DFT results

| Crystal | Space group | lab value | Method | Result |
|---|---|---|---|---|
| tetragonal Al3Cu2Ti | P4/mmm, no. 123 | - | PET-OMat-S (machine-learned potential) | bulk modulus 119 GPa |
| monoclinic NbAu3Se2STe | Cm, no. 8 | - | PBEsol+DMFT | calculated E_g 0.8 eV |
| Zn4RhNi | I4/mmm | - | optB86b-vdW | volume 16 Å³/atom |
| 3R-niobium disulfide | R3m, no. 160 | NbS2 (2H, P63/mmc): band gap 0 eV (a metal, no gap) | LDA | calculated E_g 0.0 eV |